{"compound": "La2CrMoO8", "space_group": "C2", "system": "+2% uniaxial strain along [001]", "method": "PBEsol+DMFT", "largest paramagnetic-state d-shell local moment at long times [Bohr magnetons]": 1.844, "largest unscreened (instantaneous) d-shell local moment [Bohr magnetons]": 2.237}
{"compound": "trigonal Cu₃Co₄Ge₂", "space_group": "No. 164", "method": "PBEsol", "density [g/cm^3]": 9.462, "mean nearest-neighbour distance [Å]": 2.399, "a-axis length [Å]": 3.958, "c-axis lattice parameter [Å]": 7.393, "average distance from the Cu site to its 8 nearest neighbors [Å]": 2.438}
{"compound": "tetragonal YLaRu₂Sn₂", "space_group": "No. 99", "method": "PBEsol+DMFT", "theoretical E_gap [eV]": 0.00}
{"compound": "aluminum (Al)", "system": "under +3.38% shear between [001] and [110]", "experimental value": "unstrained Al (Fm-3m): band gap = 0 eV (a metal, no gap)", "method": "TM", "theoretical E_gap [eV]": 0.00}
{"compound": "SrInAlTe4", "space_group": "P4/nbm", "method": "PET-MAD-S 1.6 (machine-learned potential)", "formation energy [eV per atom]": -0.99}
{"compound": "monoclinic Ba₃SrPt₂I₂", "space_group": "No. 6", "method": "PBEsol", "formation energy [eV per atom]": -1.18}
{"compound": "cubic Mg₄SeO₃", "space_group": "No. 221", "method": "PBEsol", "remark": "doubtful: the cell and its end members may not have kept one structure", "MgO–MgSe mixing energy (Fm-3m endmembers as reference) [meV per atom]": 518.2}
{"compound": "Ca2InPN4", "space_group": "Pmn21", "method": "EV93", "ε∞ (isotropic average)": 5.322, "directionally averaged long-wavelength refractive index": 2.307}